compound & symmetry & theory & result \\
\hline
Ti3HC2O2 & P-3m1, #164 & PBE & density ρ 4.34 g cm⁻³; E_hull (compound itself excluded from the hull) 49 meV/atom; cohesive energy 6.55 eV atom⁻¹; electronic density of states at the Fermi level N(E_F) 0.15 per eV per atom \\
MoTeSe & P-6m2, #187 & r²SCAN+rVV10 & density ρ 7.28 g cm⁻³; E_hull (compound itself excluded from the hull) 31 meV/atom; cohesive energy 4.24 eV atom⁻¹ \\
Mg2Ag & P-62m, #189 & PBE & density ρ 4.33 g cm⁻³; E_hull (compound itself excluded from the hull) 10 meV/atom; cohesive energy 2.01 eV atom⁻¹; electronic density of states at the Fermi level N(E_F) 0.34 per eV per atom \\
Al3PS3 & Cm, #8 & r²SCAN+rVV10 & density ρ 2.33 g cm⁻³; E_hull (compound itself excluded from the hull) 33 meV/atom; cohesive energy 4.51 eV atom⁻¹ \\